formula  system  functional  remark  result
a free-standing (111) film of 5 cation layers cut from monoclinic (P21/c) ZrO2  with 1 HCl taken up on each face per 49 Å² cell  r²SCAN+rVV10  not checked against measurements  average bond length of surface Cl bonded to 1 cation 2.50 Å; mean Bader charge on surface chlorine atoms coordinated to 1 cation -0.69 e; average bond length of 2-fold coordinated surface O 2.02 Å; Bader partial charge averaged over surface oxygen atoms bridging 2 cations -1.27 e; average bond length of 3-fold coordinated surface O 2.14 Å; Bader partial charge averaged over surface oxygen atoms bridging 3 cations -1.32 e
freestanding Hf0.5Zr0.5O2 membrane with (101) faces and 5 cation layers, derived from the tetragonal P42/nmc polymorph  indices based on a 3.6 × 3.6 × 5.2 Å unit cell, layered Hf/Zr ordering, 3 adsorbed HCl per face, 45 Å² surface cell  r²SCAN+rVV10  not checked against measurements; it may have no barrier to the lower form; sensitive to the arrangement of H; only metastable  mean bond length of Cl bound to 1 cation (at the face with the higher vacuum level) 2.52 Å; mean Bader charge of Cl bound to 1 cation (at the face with the higher vacuum level) -0.67 e; mean d(M–Cl_2c) on the higher-E_vac face 2.61 Å; mean net atomic charge from Bader analysis for chlorine bonded to 2 cations at the surface with the higher vacuum energy level -0.67 e; mean d(M–O_2c) on the higher-E_vac face 2.04 Å; mean net atomic charge from Bader analysis for oxygen bonded to 2 cations at the surface with the higher vacuum energy level -1.32 e